Q: What does PET-OMat-S (machine-learned potential) give for Ni₂AgCu₂ [I4mm]?
A: The ΔE_f is 0.1 eV/atom.

Task: estimate the vdW-DF3-opt1 result for GeP4S7 [P-3m1].
Answer: ΔE_f -0.1 eV/atom

Q: What does WC give for Pt5Zn3 [Cmmm] (remark: doubtful: it includes the strain energy of another functional's geometry)?
A: The ΔE_f is -0.4 eV/atom.

Task: estimate the HSE result for Pb₂MoWO₈ [I4̄].
Answer: ΔE_f -1.9 eV/atom

Q: What does GGA-PBEsol give for AgPtIn₃ [P2/m]?
A: The ΔE_f is -0.2 eV/atom.

Task: estimate the GGA-PBEsol result for AlGaS₃ [Pmm2].
Answer: ΔE_f -0.9 eV/atom

Task: estimate the GGA-PBEsol result for In₂Al₃As₄Sb [Imm2].
Answer: ΔE_f -0.3 eV/atom

Task: estimate the SevenNet-0 (machine-learned potential) result for Ag₄Zn₂TiGeTe₈ [C2].
Answer: ΔE_f -0.3 eV/atom

Q: What does HSE give for PtZn₈ [I4/mmm]?
A: The ΔE_f is -0.2 eV/atom.

Q: What does r²SCAN give for Ge₃SnSe₂Te₂ [P4mm]?
A: The ΔE_f is -0.1 eV/atom.

Q: What does GGA-PBEsol give for Mg₂PtAl [P6₃/mmc]?
A: The ΔE_f is -0.7 eV/atom.

Task: estimate the RPA@r²SCAN result for Pd₂SiS₆ [C2/m].
Answer: ΔE_f -0.5 eV/atom